First-principles data

We ran r2SCAN+rVV10//rev-vdW-DF2 on *CHC(C)O → *CC(C)O + *H over Mo(111) (remark: not checked against measurements) and found that its reaction energy for separately adsorbed reactants and products is 0.30 eV.
When randomly distributed substitutional Cu on Al sites in cubic AlIr (Pm-3m, No. 221) (11.8 defects per 100 lattice sites, i.e. 24% of the Al sublattice) is calculated with GGA-PBEsol, the crystallographic density D<sub>x</sub> is 14.3 g/cm³ and the volume change relative to the perfect crystal with the same number of lattice sites (uncertainty at least 0.5 percentage points) is -1.2 %.
We ran r²SCAN on an In atom (bonded to 5 O; 3.76 Å from the defect) at an O vacancy holding one H (charge -1; as H on metal; the missing O was bonded to 2 In and 1 Ga; nearest metals Ga at 1.9 Å, In at 2.0 Å, In at 3.1 Å, Zn at 3.1 Å and In at 3.8 Å) in amorphous InGaZnO4 of low density (4.75 g/cm³) (remark: such values missed their lab check, which had only other elements; a learned potential made the glass; it may ionize in a larger cell; metals trap two of the electrons, and in HSE06 such forms are almost never as stable as charge +1) and found that its quadrupole coupling constant C_Q of ¹¹⁵In is -129 MHz and its electric-field-gradient (EFG) asymmetry η is 0.60.
We ran DD-PBE0 on HSE06 geometries on C on O's site next to C on O's site in α-quartz SiO2 (P3221) (charge +1, spin 1/2, about C1 symmetry, nucleus: Si with 3 O at 1.59 to 1.60 Å and 1 C at 1.88 Å, 3.08 Å from the atom with the most spin) (remark: this charge is never the stable one; the isotropic part lacks core polarization) and found that its A<sub>iso</sub>(²⁹Si) is -88.7 MHz and its anisotropic ²⁹Si hyperfine constant b (A∥ = a + 2b) is -8.16 MHz.
When an adlayer of CuCp on Cu(111) (0.9 nm² cell) is calculated with rev-vdW-DF2 (remark: not checked against measurements), the E<sub>f</sub> per adsorbate at 1.1 nm⁻² (average, referenced to Cu(s), CH<sub>4</sub>(g) and H<sub>2</sub>(g)) is 5.83 eV, the E<sub>f</sub> per adsorbate at 3.3 nm⁻² (average, referenced to Cu(s), CH<sub>4</sub>(g) and H<sub>2</sub>(g)) is 5.71 eV and the E<sub>f</sub> per adsorbate at 4.4 nm⁻² (average, referenced to Cu(s), CH<sub>4</sub>(g) and H<sub>2</sub>(g)) is 5.91 eV.
When dicarbonyl(methylcyclopentadienyl)(nitrosyl)molybdenum adsorbed on a full inhibitor layer of acetic acid (bound by AcOH + NH2* → C2H3O2* + NH3; 4.3 per nm²) on amorphous Si3N4 with 4.3 NH2 and 4.3 NH per nm² (1.16 nm² cell) is calculated with r2SCAN+rVV10 (remark: not checked against measurements; one patch of a glass that a learned potential made; the slab has a lower form), the energy change on adsorption of the intact molecule (negative if bound) is -0.88 eV.
When the H<sub>i</sub>–H<sub>i</sub> center in monoclinic zirconium(IV) oxide (P2<sub>1</sub>/c, No. 14) (spin-1/2 center with charge -1 and roughly C1 symmetry) is calculated with DD-PBE0 on HSE06 geometries (remark: this charge is never the stable one), the net unpaired spin on all hydrogen atoms combined is 0.02 electrons, the net unpaired spin on all oxygen atoms combined is 0.29 electrons and the net unpaired spin on all zirconium atoms combined is 0.69 electrons.
When BH<sub>2</sub>OC(CH<sub>3</sub>)(CHC(CH<sub>3</sub>)(O)) on the (211) surface of rhodium is calculated with optB88-vdW//rev-vdW-DF2 (remark: the same calculation in rev-vdW-DF2 missed its lab check; some starts fell apart, so it may be short-lived), the adsorption energy ΔE<sub>ads</sub> (exothermic negative) is -2.43 eV and the formation energy w.r.t. BH<sub>3</sub>(g) + H<sub>2</sub>O(g) + CH<sub>4</sub>(g) + H<sub>2</sub>(g) is 1.04 eV.